DFT results

(2×1)-reconstructed Si(100) surface with each dimer atom capped by one F, N atom (bonded to 2 C and Ta, and to Si of the surface) of intact adsorbed Ta(NMe2)5, θ = 0.85 nm⁻² by PBEsol ΔSCF on r²SCAN+rVV10 geometries (remark: not checked against measurements; at best metastable, as a reacted form is lower) => core-level N 1s binding-energy shift relative to N bonded to 2 C and Ta in gaseous Ta(NMe2)5, a mean over 5 such atoms 2.10 eV
hydroxylated (001) surface of monoclinic ZrO2 with 7.5 bridging OH groups per nm², N atom (in C12H29N3Ta; bonded to 2 C and Ta, and to Zr of the surface) of the adsorbed product of the step O-H* + Ta(NtBu)(NEt2)3 → O-Ta(NtBu)(NEt2)2* + HNEt2, θ = 0.93 nm⁻² by r²SCAN ΔSCF on r²SCAN+rVV10 geometries (remark: not checked against measurements; the product may have lower forms) => N 1s XPS binding-energy shift relative to the N with 2 C neighbours and one Ta neighbour in gas-phase Ta(NtBu)(NEt2)3 -0.30 eV, initial-state part of the N 1s shift (relative to N bonded to 2 C and Ta in gaseous Ta(NtBu)(NEt2)3) 0.69 eV, final-state (screening) part of the N 1s shift (relative to N bonded to 2 C and Ta in gaseous Ta(NtBu)(NEt2)3) -0.99 eV
hexagonal GaN, Be_{i}–B_{Ga} pair, charge +2, atom: N with 1 B at 1.55 Å, 1 Be at 1.86 Å and 3 Ga at 2.07 to 2.22 Å, 1.6 Å from the defect by HSE06 ΔSCF on r²SCAN geometries (remark: such values missed their lab check) => N 1s core-level binding energy shift from the defect-free crystal 1.64 eV
hydroxylated (001) surface of monoclinic HfO2 with 7.6 bridging OH groups per nm², N atom (in C4H12HfN2; bonded to 2 C and Hf) of the adsorbed product of the step O-H* + O-Hf(NMe2)3* → (O)2Hf(NMe2)2* + HNMe2 (earlier: Hf(NMe2)4 binds at O-H and loses NMe2 as HNMe2), θ = 0.95 nm⁻² by HSE06 ΔSCF on r²SCAN+rVV10 geometries (remark: not checked against measurements; the product may have lower forms) => N 1s binding energy shift relative to N bonded to 2 C and one Hf in gas-phase TDMAH -0.04 eV
bare Ge(100), with buckled dimers (p(2×2)), N atom (in C6H18N3Sn; bonded to 2 C and Sn, and to Ge of the surface; one of 2 alike) of the adsorbed product of the step Sn(NMe2)4 → Sn(NMe2)3* + NMe2*, coverage 0.78 per nm² by HSE06 ΔSCF on r²SCAN+rVV10 geometries (remark: not checked against measurements; the product may have lower forms) => N 1s core-electron binding energy shift (ΔCEBE) relative to N attached to 2 C and one Sn in gaseous Sn(N(CH3)2)4 0.62 eV